We ran r2SCAN+D4 on BiTeBr in P3m1, trigonal and found that its energy to give off solid Br is 1.20 eV per atom and its mass that the first step gives off as Br is 19.2 %.